formula  space group  case  theory  computed band gap Eg [eV]
rhombohedral Rb2O (rubidium oxide)  R-3m  -  DFT-PBEsol  0.32
monoclinic InAlGa4Sc2O12  C2  -  B1WC  4.19
orthorhombic SrSiO3  Pna21  (010) surface plane, slab thickness = 5.6 Å  DFT-PBEsol  3.80
orthorhombic TiCoP (titanium cobalt phosphide)  Pnma  (001) surface plane, slab thickness = 6.8 Å  HISS  0.00